Calculated properties

Calculations on gaseous RhCl(PF3) (name: chloro(trifluorophosphine)rhodium) with B2GP-PLYP-D3(BJ)//ωB97X-D3(BJ) (remark: not checked against measurements) yield a first VDE of the corresponding monoanion of 3.65 eV.
Calculations on S diffusion along the Σ11 (113)[1-10] symmetric tilt grain boundary in fcc Cu with r²SCAN (remark: this method missed its lab check) yield a ΔE_sub of S relative to the most stable S state there of 0.00 eV, a relative stability of the S_Cu–V_Cu pair (energy above the most stable S state there) of 0.47 eV and a relative energy of the S interstitial or interstitialcy, referenced to the most stable S state there of 0.59 eV.